Within r²SCAN, a Zn atom (with a share of the trapped electrons; neighbours O at 1.84, 2.06 and 2.11 Å; nearest metal In at 2.43 Å; 3.86 Å from the defect) at an O vacancy holding one H (charge -1; as H on metal; the missing O was bonded to 3 In and 1 Ga; nearest metals Ga at 1.9 Å, In at 2.6 Å, In at 2.7 Å, In at 3.1 Å and Ga at 3.2 Å) in amorphous InGaZnO4 of low density (5.53 g/cm³) (remark: such values missed their lab check; a learned potential made the glass; metals trap two of the electrons, and in HSE06 such forms are almost never as stable as charge +1; includes a lasting rearrangement of the glass) is found to have a quadrupole coupling C_Q of ⁶⁷Zn of -30.6 MHz and a field-gradient asymmetry η of 0.39. Hᵢ in wurtzite BeO in P6₃mc (at the energy minimum of the migration path) was studied in HSE06 (remark: a rival form or path lies close; not checked against measurements), where its lowest principal value of the elastic dipole (positive if it expands the crystal) (charge +1, Fermi level at the valence band top) equals 3.3 eV, its middle principal value of the elastic dipole (positive if it expands the crystal) (charge +1, Fermi level at the valence band top) equals 3.3 eV and its highest principal value of the elastic dipole (positive if it expands the crystal) (charge +1, Fermi level at the valence band top) equals 12.9 eV. gaseous YO (name: yttrium monoxide) was studied in ωB97M-V//ωB97X-D3(BJ) (remark: not checked against measurements), where its vertical ionization energy equals 6.05 eV, its adiabatic ionization energy equals 5.99 eV, its vertical electron affinity equals 1.28 eV, its adiabatic electron affinity equals 1.32 eV and its anion vertical detachment energy equals 1.35 eV. Within harmonic transition-state theory on RPBE//rev-vdW-DF2, the elementary step cyclo[CH₂CH₂CH₂CHCH]* → cyclo[CH₂CH₂CHCHCH]* + H* on the Ru(10-15) surface is found to have a log10 of the forward rate constant in s⁻¹ (200 °C) of 11.4, a log10 of the forward rate constant in s⁻¹ (300 °C) of 11.7, a log10 of the forward rate constant in s⁻¹ (400 °C) of 12.0, a log10 of the backward rate constant in s⁻¹ (300 °C, per site at unit coverages) of 7.2 and a log10 of the reaction probability per collision from the gas (300 °C) of 0.0. The reaction O-H* + (O)2TaCl3* → (O)3TaCl2* + HCl (later ligand exchange; following O-H* + TaCl5 → O-TaCl4* + HCl and then O-H* + O-TaCl4* → (O)2TaCl3* + HCl; the grafted Ta is bonded to two O of the surface) on amorphous SiO₂ with 4.1 OH/nm² (surface supercell of 1.45 nm²) was studied in transition-state theory on ωB97M-V//r2SCAN+rVV10 (remark: r2SCAN+rVV10 missed its lab check on barriers; may be largely strain; one patch of a glass that a learned potential made), where its log10 of the rate constant of crossing the barrier in s⁻¹ (100 °C) equals -2.9, its log10 of the rate constant of crossing the barrier in s⁻¹ (200 °C) equals 0.3, its log10 of the rate constant of crossing the barrier in s⁻¹ (300 °C) equals 2.3 and its log10 of the rate constant of crossing the barrier in s⁻¹ (400 °C) equals 3.8. Within r²SCAN, H_O in a-GaZnO (Ga:Zn = 5:1) (q = -1, d(H–Ga) = 1.62 Å, 1.79 Å, d_min(H···O) = 2.54 Å) (remark: a learned potential made the glass; this method's wavenumbers just missed their lab check) is found to have a highest harmonic wavenumber of H of 1737 cm-1 and a Bader charge of H of -0.45 e. Within ωB97X-D3(BJ), an intermediate of the gas-phase ligand exchange Co(tmeda)Cl2 + BH3 → CoH(tmeda)Cl + BH2Cl (quartet, with both the old and the new bonds; tmeda: tetramethylethylenediamine) is found to have a B-Cl distance (bond that the reaction forms) of 2.00 Å and a B-Cl Mayer bond order (bond that the reaction forms) of 0.65. the Ir(111) (A1)/NiSi(010) (MnP prototype) heterojunction (listed bottom to top, common cell with 13:3 surface unit cells, peak strain 2.6%, successive crystals' close-packed directions rotated 3°) was studied in r²SCAN (remark: this method missed its lab check; an idealized interface), where its work of adhesion (between the lower Ir and the upper NiSi) equals 4.27 J/m². As_F in sellaite (MgF₂) was studied in r²SCAN (remark: the spin is unsure; this charge state isn't settled), where its local moment on the As atom (charge +3, in its PAW sphere) equals 0.45 μB, its local moment on the As atom (charge +1, in its PAW sphere) equals 0.43 μB, its local moment on the As atom (charge 0, in its PAW sphere) equals 0.83 μB and its local moment on the As atom (charge -1, in its PAW sphere) equals 0.39 μB. Within transition-state theory on rev-vdW-DF2//r2SCAN+rVV10, the reaction [C2H5O]* + MoCl5 → Cl* + [C2H5O]MoCl4 at a full inhibitor layer of ethanol (bound by EtOH → C2H5O* + ½ H2; 6.7 per nm²) on bare W(110) surface (cell footprint 1.48 nm², gas pressure set to 10 Pa) (remark: not checked against measurements; each molecule is taken to wait as the bound ion; other bonds change too; the separated products may be too high; with estimated vibrations) is found to have a Arrhenius activation energy of desorption of the gaseous product (400 °C) of 1.02 eV and a log10 of the rate constant of desorption of the gaseous product in s⁻¹ (400 °C) of 12.6. Within r2SCAN+rVV10, the reaction H2 → H* + H* (dissociative adsorption) on bare Mo(110) (1.12 nm² cell) is found to have a zero-point correction to the activation barrier (from the adsorbed state) of -0.08 eV, a zero-point correction to the transition-state energy (relative to the separated reactants) of 0.00 eV, a zero-point correction to the adsorption energy before reaction of 0.08 eV and a zero-point correction to the reaction energy (from the separated reactants to the product) of 0.07 eV. hydrogenation of the surface acac ligand to Hacac* by HCOOH*, leaving HCOO*, on Cu(111) (Hacac: acetylacetone (enol), acac: acetylacetonate) was studied in harmonic transition-state theory on r2SCAN+rVV10//rev-vdW-DF2 (remark: the same calculation in rev-vdW-DF2 missed its lab check on barriers; no saddle, as the path falls straight to the products), where its log10 of the forward rate constant in s⁻¹ (200 °C, per site at unit coverages) equals 13.0, its log10 of the forward rate constant in s⁻¹ (300 °C, per site at unit coverages) equals 12.9, its log10 of the forward rate constant in s⁻¹ (400 °C, per site at unit coverages) equals 12.7 and its log10 of the backward rate constant in s⁻¹ (300 °C, per site at unit coverages) equals 10.1. the gas-phase reaction NbCl5(py) → NbCl5 + pyridine (py: pyridine) was studied in a collision-limit estimate on ωB97M(2)//PBE0-D3(BJ) (remark: not checked against measurements), where its log10 of an upper bound on the high-pressure rate constant in s⁻¹ (200 °C) equals 5.8, its log10 of an upper bound on the high-pressure rate constant in s⁻¹ (300 °C) equals 8.0 and its log10 of an upper bound on the high-pressure rate constant in s⁻¹ (400 °C) equals 9.6. The reaction PH3(g) + CH3* → PH2* + CH4(g) (exchange with a surface group; the molecule's H atom bonds to the surface group's C atom, and the rest of the molecule stays on the surface) at a surface Al atom on otherwise clean AlAs(110) (a neighbouring As bears H, 1.36 nm² cell) was studied in transition-state theory on rev-vdW-DF2//r2SCAN+rVV10 (remark: not checked against measurements), where its log10 of the rate of crossing the barrier in s⁻¹ (from the gas at 1 Torr, per free site, 400 °C) equals 0.7, its log10 of the rate of crossing the barrier in s⁻¹ (from the gas at 1 Torr, per free site, 550 °C) equals 0.9, its log10 of the rate of crossing the barrier in s⁻¹ (from the gas at 1 Torr, per free site, 700 °C) equals 1.1, its log10 of the rate constant of crossing the barrier in s⁻¹ (from the adsorbed state, 400 °C) equals 4.4, its log10 of the rate constant of crossing the barrier in s⁻¹ (from the adsorbed state, 550 °C) equals 5.8 and its log10 of the rate constant of crossing the barrier in s⁻¹ (from the adsorbed state, 700 °C) equals 6.7. AlMe2Cl adsorbed on bare α-Al2O3(1-102) (molecularly adsorbed at 0.82 per nm²) was studied in r2SCAN+rVV10 (remark: not checked against measurements; counts from the monomer, though the vapour can be largely dimers), where its adsorption energy (negative if bound) equals -3.08 eV. An O atom (neighbours Zn at 2.03 Å (which has 5 O), In at 2.04 Å (5 O), Zn at 2.05 Å (4 O), Zn at 2.11 Å (4 O); 2.87 Å from the defect) at interstitial H (charge -1; as H on metal; nearest metals Zn at 1.7 Å, Zn at 1.8 Å, In at 2.7 Å, Zn at 2.7 Å and Zn at 2.9 Å) in a-In-Zn-O (cation ratio In:Zn = 1:3) was studied in r²SCAN (remark: such values missed their lab check; a learned potential made the glass; usually not the lowest form at this charge; the sign means little, as η is near 1), where its quadrupole coupling C_Q of ¹⁷O equals 2.19 MHz and its field-gradient asymmetry η equals 0.94.